{"compound": "MnFe2Co", "space_group": "Imm2", "system": "(010) surface, 6.0 Å film", "method": "DFT-PBE", "net magnetic moment μ [Bohr magnetons per atom]": 2.47}
{"compound": "1T-vanadium(IV) telluride", "system": "ultrathin sheet, 1-layer slab", "method": "rev-vdW-DF2", "net magnetic moment μ [Bohr magnetons per atom]": 0.24}
{"compound": "CoFe3", "space_group": "P4/mmm", "method": "DFT-PBEsol", "net magnetic moment μ [Bohr magnetons per atom]": 2.27, "experiment": "CoFe3 (phase not stated): saturation moment per atom 2.5 μB (approximate peak value of Fe-Co alloys near this composition)"}
{"compound": "CdFeBr4", "space_group": "C2/m", "system": "ultrathin sheet, 1-layer slab", "method": "r²SCAN+rVV10", "net magnetic moment μ [Bohr magnetons per atom]": 0.67}